When Mo(CO)6 adsorbed on a full inhibitor layer of CF3COOH (bound by CF3COOH + OH* → C2O2F3* + H2O; 3.6 per nm²), less one molecule per cell, on amorphous Al₂O₃ film surface with an areal OH density of 7.2/nm² (1.11 nm² slab cell, gas phase at 10 Pa) is calculated with transition-state theory on r2SCAN+rVV10 (remark: not checked against measurements; one patch of a glass that a learned potential made; the slab has a lower form; with estimated vibrations), the log10 of the equilibrium fractional coverage by the intact molecule, ignoring reactions (250 °C) is -2.9.

When MoO2Cl2 adsorbed on a full inhibitor layer of chlorotrimethylsilane (bound by SiMe3Cl → SiC3H9* + Cl*; 2.0 per nm²) on bare Mo(110) (1.54 nm² cell, gas at 10 Pa) is calculated with transition-state theory on r2SCAN+rVV10 (remark: not checked against measurements; the inhibitors move aside, over an unknown barrier; with estimated vibrations), the log10 of the equilibrium fractional coverage by the intact molecule, ignoring reactions (400 °C) is 0.0.

We ran transition-state theory on optB88-vdW//r2SCAN+rVV10 on MoO2Cl2 adsorbed on a full inhibitor layer of acetic acid (bound by AcOH → C2H3O2* + ½ H2; 7.6 per nm²) on clean Ru(0001) surface (1.57 nm² slab cell, gas phase at 10 Pa) (remark: not checked against measurements; the adsorbed precursor is ionized, so this holds only at about one per cell; with estimated vibrations) and found that its log10 of the equilibrium fractional coverage by the intact molecule, ignoring reactions (400 °C) is -7.4.

We ran transition-state theory on HSE06-D3(BJ)//r2SCAN+rVV10 on trimethoxy(propyl)silane adsorbed on amorphous SiO₂ film surface with an areal OH density of 4.1/nm² (1.45 nm² slab cell, gas phase at 10 Pa) (remark: not checked against measurements; one patch of a glass that a learned potential made; the slab has a lower form) and found that its log10 of the equilibrium fractional coverage by the intact molecule, ignoring reactions (250 °C) is -2.4.

We ran transition-state theory on r2SCAN+rVV10 on MoCl5 adsorbed on a full inhibitor layer of acetylacetone (enol) (bound by Hacac → C5H7O2* + ½ H2; 2.7 per nm²) on clean W(110) surface (1.48 nm² slab cell, gas phase at 10 Pa) (remark: not checked against measurements; the inhibitors move aside, over an unknown barrier; with estimated vibrations) and found that its log10 of the equilibrium fractional coverage by the intact molecule, ignoring reactions (400 °C) is -2.5.

We ran transition-state theory on optB88-vdW//r2SCAN+rVV10 on N,N-dimethylaniline adsorbed on clean Cu(111) surface (0.88 nm² slab cell, gas phase at 10 Pa) (remark: not checked against measurements) and found that its log10 of the equilibrium fractional coverage by the intact molecule, ignoring reactions (250 °C) is -3.2.

When bis(ethylcyclopentadienyl)ruthenium adsorbed on a full inhibitor layer of pyridine (bound by pyridine + H* → C5H6N*; 1.4 per nm²), less one molecule per cell, on amorphous TiO₂ film surface with an areal OH density of 4.1/nm² (1.46 nm² slab cell, gas phase at 10 Pa) is calculated with transition-state theory on optB88-vdW//r2SCAN+rVV10 (remark: not checked against measurements; one patch of a glass that a learned potential made; with estimated vibrations), the log10 of the equilibrium fractional coverage by the intact molecule, ignoring reactions (250 °C) is -4.2.

We ran transition-state theory on ωB97M-V//r2SCAN+rVV10 on Mo(CO)6 adsorbed on a full inhibitor layer of acetylacetone (enol) (bound by Hacac + NH2* → C5H7O2* + NH3; 3.4 per nm²), less one molecule per cell, on amorphous Si3N4 with 4.3 NH2 and 4.3 NH per nm² (1.16 nm² cell, gas at 10 Pa) (remark: not checked against measurements; one patch of a glass that a learned potential made; the slab has a lower form; with estimated vibrations) and found that its log10 of the equilibrium fractional coverage by the intact molecule, ignoring reactions (250 °C) is -6.4.

We ran transition-state theory on ωB97M-V//r2SCAN+rVV10 on MoO2Cl2 adsorbed on hydroxylated monoclinic HfO2(-111), with 2.3 terminal OH and 2.3 bridging OH per nm² (1.31 nm² cell, gas at 10 Pa) (remark: not checked against measurements) and found that its log10 of the equilibrium fractional coverage by the intact molecule, ignoring reactions (250 °C) is 0.0.

We ran transition-state theory on r2SCAN+rVV10 on tricarbonyl(trimethylenemethane)ruthenium adsorbed on a full inhibitor layer of butanal (bound by butanal → C4H7O* + ½ H2; 5.6 per nm²), less one molecule per cell, on bare (100) face of TiN (1.78 nm² slab cell, gas phase at 10 Pa) (remark: not checked against measurements; with estimated vibrations) and found that its log10 of the equilibrium fractional coverage by the intact molecule, ignoring reactions (250 °C) is -8.8.

We ran transition-state theory on optB88-vdW//r2SCAN+rVV10 on bis(cyclopentadienyl)ruthenium adsorbed on hydroxylated m-ZrO₂(1̄11) slab carrying 4.5 bridging OH per nm² (1.33 nm² slab cell, gas phase at 10 Pa) (remark: not checked against measurements) and found that its log10 of the equilibrium fractional coverage by the intact molecule, ignoring reactions (250 °C) is -4.9.